First-principles data

We ran DFT (PBEsol) on La2PbS3Se (Pnma, no. 62) and found that its calculated density is 6.15 g/cm^3.
We ran r2SCAN, of the electrons alone, at long wavelengths on Cs2SiAs2 (Ibam) and found that its Δn is 0.524 and its optical index n is 2.367.
When As2O2S (P2_12_12, no. 18) is calculated with r2SCAN+rVV10, the E_f is -0.86 eV atom⁻¹.
We ran r2SCAN+rVV10 on CdLiP2Sc (P3m1, no. 156) and found that its static ε_r is 26.5.